Computed values

HSE06 on r²SCAN geometries run on am-InGaZnO4, Ga atom (bonded to 5 O; 3.66 Å from the defect) at interstitial H (charge +1; as a hydroxyl; nearest metals Zn at 2.2 Å, In at 2.6 Å, Ga at 2.7 Å, In at 2.8 Å and Ga at 2.9 Å) (remark: such values missed their lab check; a learned potential made the glass) finished: gallium-71 quadrupolar coupling C_Q = 19.3 MHz